Calculated properties

crystal & symmetry & method & calculated band gap [eV] \\
\hline
MgNi2AsO6 & P1 & r2SCAN+U & 0.8 \\